Calculated properties

At the MACE-MPA-0 (machine-learned potential) level, B₂PSb (R3m) (+1.5% uniaxial strain along [0001]) shows a volume of 15.2 Å³/atom.
At the Vashishta (force field) level, β-cristobalite SiO2 (I-42d) (+2% uniaxial strain along [001]) shows an energy relative to the unstrained cell of 0.850 meV/atom and a uniaxial stress, positive in tension of 0.958 GPa.
According to LAK, Pt2Al3 (P-3m1) has a volume of 16.1 Å³/atom.
At the PET-OMAD-S (machine-learned potential) level, CaRu₂Ge₂ (I4/mmm) shows a volume of 17.7 Å³/atom.